Computed values

compound  case  theory  ¹⁴N Fermi contact hyperfine constant [MHz]  ¹⁴N dipolar HFCC A_dip (A∥ = A_iso + 2A_dip) [MHz]  ¹⁴N NQCC [MHz]  site spin magnetisation (Voronoi-cell integration) [electrons]
wurtzite aluminium nitride  nitrogen vacancy defect complexed with zirconium substituting for aluminum (v_N–Zr_Al), charge -1, spin 1/2, about Cs symmetry, nucleus: N with 4 Al at 1.88 to 1.92 Å, 4.12 Å from the atom with the most spin, mean of 2 alike  PBEsol on HSE06 geometries  3.24  0.61  -0.12  0.012